Simulation summary

[PBEsol on r2SCAN geometries] W (space group Pm-3n, #223), Cu impurity (remark: the same calculation in r2SCAN missed its lab check on differences between solutes): activation energy for vacancy-mediated diffusion at equilibrium, referenced to the most stable site = 6.57 eV